1. amorphous HfO<sub>2</sub> surface with OH at an areal density of 6.7 nm⁻², surface O atom (bonded to Hf, and to Si of the adsorbate; accepting an H bond from O; 1.1 Å below the adsorbate-free surface's top heavy atom) beside reacted Si2Cl6 (split into Cl5Si2 (on O) and Cl (with no bond to the surface)), adsorbed at an areal density of 0.84/nm²: r2SCAN+rVV10 (remark: one small patch, and a learned potential made the glass; other products may be lower) length of the O–Hf bond 2.09 Å, d(O–Si_ads) 1.60 Å, H···A hydrogen-bond length (accepted from O) 1.68 Å